{"formula": "RhMn2Te6", "sg": "P-31m", "xc": "HSE", "calculated bandgap [eV]": 0.0}
{"formula": "LaNi9Zn2", "sg": "P4/mbm", "xc": "r²SCAN", "net magnetization [T]": 0.34, "degree of spin polarisation at the Fermi energy [%]": -59}
{"formula": "VW2Se4S2", "sg": "P3m1", "xc": "r2SCAN+rVV10", "average volume per atom [Å³ per atom]": 20}
{"formula": "RhNi3W", "sg": "P21/m", "xc": "r²SCAN", "shear modulus [GPa]": 88.4, "tensile modulus [GPa]": 239, "Poisson's ratio": 0.35, "density ρ [g cm⁻³]": 12.7, "bulk modulus under hydrostatic loading [GPa]": 268, "universal elastic anisotropy index": 0.47}
{"formula": "Ba2ReO5(OH)", "sg": "Cm", "xc": "HSE", "calculated bandgap [eV]": 3.9}
{"formula": "Pd6AgYO8", "sg": "Pm-3", "xc": "r²SCAN", "per-atom electron population of the occupied Ag(4d) states": 9.9, "occupied Ag 4d band centre relative to E_F [eV]": -2.54, "per-atom electron population of the occupied Y(4d) states": 1.2, "occupied Y 4d band centre relative to E_F [eV]": -4.79, "per-atom electron population of the occupied Pd(4d) states": 8.6, "occupied Pd 4d band centre relative to E_F [eV]": -3.03}
{"formula": "CuPd2MgH", "sg": "P4/mmm", "xc": "r²SCAN", "average Bader charge of Mg [e]": 1.59, "average Bader charge of Pd [e]": -0.73, "average Bader charge of Cu [e]": 0.00, "average Bader charge of H [e]": -0.15}
{"formula": "Rh2PdRb2S4", "sg": "Fmmm", "xc": "HSE", "calculated smallest direct gap [eV]": 1.27}
{"formula": "HfZnBa2S5", "sg": "Cmc21", "xc": "r2SCAN+rVV10", "splitting of the top two valence bands [eV]": 0.02}
{"formula": "SrSiP2", "sg": "I-42d", "xc": "r²SCAN", "nearest-neighbour bond length d(Si–P) [Å]": 2.25, "nearest-neighbour bond length d(Sr–P) [Å]": 3.06}
{"formula": "Bi2Te2Se", "sg": "P21/m", "xc": "r2SCAN+rVV10 shifted to the HSE06 gap", "refractive index n_a at 589 nm": 4.05, "RI at 589 nm (along b)": 4.91, "n(589 nm, E ⊥ ab)": 5.67}
{"formula": "Ga2IrNiLa", "sg": "P4/nmm", "xc": "r²SCAN", "dip position in the reflection spectrum [nm]": 660, "reflectivity at the dip [%]": 51}
{"formula": "NiH10P4O16", "sg": "P-1", "xc": "r2SCAN+U+rVV10", "EFG V_zz (Ni) [×10²¹ V/m²]": -2.89, "quadrupole asymmetry parameter for nickel": 0.38, "absolute value of eQV_zz/h at the nickel nucleus [MHz]": 11.3, "frequency of the uppermost Ni NQR line [MHz]": 5.80}
{"formula": "Cu2Mg9Y", "sg": "I41/amd", "xc": "r²SCAN", "Y 4d partial density of states at the Fermi level per eV per Y atom": 1.40, "Cu 3d partial density of states at the Fermi level per eV per Cu atom": 0.046}
{"formula": "BaLa2Ti3O10", "sg": "Cmcm", "xc": "GW (G0W0@r2SCAN)", "QP weight at the VBM": 0.75, "Z factor at the conduction band edge": 0.76}
{"formula": "RhAgBaCl6", "sg": "P312", "xc": "r2SCAN+rVV10", "ΔH_f [eV atom⁻¹]": -1.5}
{"formula": "PbAgRb2Cl6", "sg": "P21/c", "xc": "r2SCAN+rVV10", "per-atom electron population of the occupied Pb(6p) states": 1.4, "per-atom electron population of the occupied Cl(3p) states": 5.6, "occupied Cl 3p band centre relative to E_F [eV]": -2.58}
{"formula": "C16H13N3O5", "sg": "P21", "xc": "r2SCAN+rVV10 shifted to the HSE06 gap", "long-wavelength refractive index": 1.83, "electronic contribution to the dielectric constant": 3.35, "refractive index at a wavelength of 589 nm": 1.91, "long-wavelength birefringence": 0.304, "birefringence (λ = 589 nm)": 0.355, "ν_d": 12}
{"formula": "Sn2Ag5", "sg": "C2/c", "case": "Mössbauer hyperfine parameters of 119Sn", "xc": "r²SCAN", "tin isomer shift referenced to SnO2 or CaSnO3 [mm/s]": 2.32, "quadrupolar splitting for Sn [mm/s]": 0.45, "EFG V_zz (Sn) [×10²¹ V/m²]": -5.30, "quadrupole asymmetry parameter for tin": 0.39}
{"formula": "GaZn3GdBaO7", "sg": "P63mc", "xc": "r²SCAN", "average volume of barium atoms by Bader partitioning [Å3]": 25.6, "average volume of gadolinium atoms by Bader partitioning [Å3]": 14.5, "average volume of zinc atoms by Bader partitioning [Å3]": 10.7, "average volume of gallium atoms by Bader partitioning [Å3]": 8.7, "average volume of oxygen atoms by Bader partitioning [Å3]": 14.5}
{"formula": "Fe6MgP4", "sg": "P-6m2", "xc": "r²SCAN", "free-carrier plasma frequency [eV]": 1.50, "RMS Fermi velocity [×10⁵ m/s]": 1.60, "ρλ [×10⁻¹⁶ Ω m²]": 38.0, "smallest principal plasma frequency [eV]": 1.39, "maximum Drude plasma frequency [eV]": 1.56, "ρλ along the most favorable axis [×10⁻¹⁶ Ω m²]": 36.3}
{"formula": "Y4Te3Se2S2", "sg": "C2/m", "xc": "r2SCAN+rVV10", "average volume per atom [Å³ per atom]": 29}
{"formula": "LaAsS3", "sg": "P21/m", "xc": "r²SCAN", "electron DOS effective mass [m₀]": 0.59, "effective DOS N_c (T = 300 K) [per cm³]": 1.1e+19, "ΔE to next CB [eV]": 0.39, "hole effective mass [m₀]": 0.76, "hole density-of-states effective mass [m₀]": 1.5, "effective valence band density of states (300 K) [per cm³]": 4.7e+19}
{"formula": "Y8SiP3Te4", "sg": "R-3m", "xc": "r2SCAN+rVV10", "optical absorption per unit volume of a small spherical particle in water between 400 and 700 nm [μm²/μm³]": 12, "optical absorption per unit volume of a small spherical particle in water between 700 and 1350 nm [μm²/μm³]": 11}